DFT results

r2SCAN meta-GGA predicts that a freestanding 1.18 nm (111) film of cubic scandium trialuminide (Pm3̄m) (5 atomic planes, ordered array of 3.5 F adatoms per nm² on the upper surface) has a separation of atomic planes 1 and 2 from the top after relaxation of 2.382 Å, a separation of atomic planes 2 and 3 from the top after relaxation of 2.377 Å and a separation of atomic planes 3 and 4 from the top after relaxation of 2.383 Å.
r2SCAN meta-GGA gives a freestanding 1.05 nm (110) film of cubic ruthenium monoaluminide (Pm3̄m) (5 monolayers) (remark: magnetic here, unlike the bulk, perhaps spuriously) a separation of atomic planes 1 and 2 from the top after relaxation of 2.093 Å, a separation of atomic planes 2 and 3 from the top after relaxation of 2.099 Å and a separation of atomic planes 3 and 4 from the top after relaxation of 2.099 Å.
r2SCAN meta-GGA gives a freestanding 1.07 nm (001) film of tetragonal titanium trialuminide (I4/mmm) (D022 structure, 5 atomic layers, both faces Al-terminated) a separation of atomic planes 1 and 2 from the top after relaxation of 2.044 Å, a separation of atomic planes 2 and 3 from the top after relaxation of 2.110 Å and a separation of atomic planes 3 and 4 from the top after relaxation of 2.110 Å.
r2SCAN meta-GGA predicts that a free-standing 1.76 nm thick (111) film of Rh (Fm-3m) (8 atomic layers) (remark: the relaxation wasn't fully converged; magnetic here, unlike the bulk, perhaps spuriously) has a separation of atomic planes 1 and 2 from the top after relaxation of 2.159 Å, a separation of atomic planes 2 and 3 from the top after relaxation of 2.181 Å and a separation of atomic planes 3 and 4 from the top after relaxation of 2.206 Å.
r2SCAN meta-GGA gives a freestanding 0.67 nm (111) film of cubic iridium (Fm3̄m) (3 atomic planes, ordered array of 7.8 O adatoms per nm² on the upper surface) (remark: magnetic here, unlike the bulk, perhaps spuriously) a separation of atomic planes 1 and 2 from the top after relaxation of 2.242 Å and a separation of atomic planes 2 and 3 from the top after relaxation of 2.168 Å.
r2SCAN meta-GGA gives a free-standing 1.14 nm thick (110) film of Cu (Fm-3m) (9 atomic layers) a separation of atomic planes 1 and 2 from the top after relaxation of 1.138 Å, a separation of atomic planes 2 and 3 from the top after relaxation of 1.315 Å and a separation of atomic planes 3 and 4 from the top after relaxation of 1.255 Å.
r2SCAN meta-GGA gives a freestanding 0.72 nm (100) film of cubic nickel monoaluminide (Pm3̄m) (5-layer slab, Al-terminated on both sides) a separation of atomic planes 1 and 2 from the top after relaxation of 1.328 Å, a separation of atomic planes 2 and 3 from the top after relaxation of 1.495 Å and a separation of atomic planes 3 and 4 from the top after relaxation of 1.495 Å.
r2SCAN meta-GGA gives a free-standing 3.01 nm thick (110) film of CoSi2 (Fm-3m) (16 atomic layers) a separation of atomic planes 1 and 2 from the top after relaxation of 1.831 Å, a separation of atomic planes 2 and 3 from the top after relaxation of 1.887 Å and a separation of atomic planes 3 and 4 from the top after relaxation of 1.871 Å.
r2SCAN meta-GGA gives a freestanding 1.07 nm (0001) film of hexagonal ruthenium metal (P6₃/mmc) (5 atomic planes, ordered array of 7.9 O adatoms per nm² on the upper surface) a separation of atomic planes 1 and 2 from the top after relaxation of 2.115 Å, a separation of atomic planes 2 and 3 from the top after relaxation of 2.162 Å and a separation of atomic planes 3 and 4 from the top after relaxation of 2.139 Å.
r2SCAN meta-GGA gives a free-standing 1.77 nm thick (001) film of NbAs (I41md) (12 atomic layers, unlike faces with the top one Nb-terminated, with 8.3 F atoms/nm² adsorbed in an ordered layer on the top face) a separation of atomic planes 1 and 2 from the top after relaxation of 1.011 Å, a separation of atomic planes 2 and 3 from the top after relaxation of 1.952 Å and a separation of atomic planes 3 and 4 from the top after relaxation of 0.985 Å.
r2SCAN meta-GGA predicts that a freestanding 0.57 nm (110) film of tetragonal copper dialuminide (I4/mcm) (atomic layers: 5, termination: Al on both faces, as-cut spacing to next Al layer: 1.35 Å, adsorbate: ordered O on top face, coverage: 4.9 atoms/nm²) has a separation of atomic planes 1 and 2 from the top after relaxation of 1.597 Å, a separation of atomic planes 2 and 3 from the top after relaxation of 0.499 Å and a separation of atomic planes 3 and 4 from the top after relaxation of 0.986 Å.
r2SCAN meta-GGA predicts that a free-standing 2.98 nm thick (100) film of Ta (Im-3m) (18 atomic layers) has a separation of atomic planes 1 and 2 from the top after relaxation of 1.433 Å, a separation of atomic planes 2 and 3 from the top after relaxation of 1.648 Å and a separation of atomic planes 3 and 4 from the top after relaxation of 1.703 Å.
r2SCAN meta-GGA predicts that a free-standing 0.73 nm thick (111) film of W (Im-3m) (8 atomic layers) (remark: magnetic here, unlike the bulk, perhaps spuriously) has a separation of atomic planes 1 and 2 from the top after relaxation of 0.737 Å, a separation of atomic planes 2 and 3 from the top after relaxation of 0.727 Å and a separation of atomic planes 3 and 4 from the top after relaxation of 1.058 Å.
r2SCAN meta-GGA predicts that a freestanding 0.64 nm (100) film of cubic titanium mononitride (Fm3̄m) (3 atomic planes, ordered array of 5.6 O adatoms per nm² on the upper surface) (remark: partly reconstructed from the ideal cut) has a separation of atomic planes 1 and 2 from the top after relaxation of 2.247 Å and a separation of atomic planes 2 and 3 from the top after relaxation of 2.094 Å.
r2SCAN meta-GGA gives a freestanding 0.42 nm (0001) film of hexagonal vanadium disilicide (P6₂22) (2 monolayers) (remark: magnetic here, unlike the bulk, perhaps spuriously) a separation of atomic planes 1 and 2 from the top after relaxation of 2.129 Å.
r2SCAN meta-GGA predicts that a freestanding 0.64 nm (110) film of cubic intermetallic IrAl (Pm3̄m) (3 atomic planes, ordered array of 7.9 O adatoms per nm² on the upper surface) has a separation of atomic planes 1 and 2 from the top after relaxation of 2.181 Å and a separation of atomic planes 2 and 3 from the top after relaxation of 2.092 Å.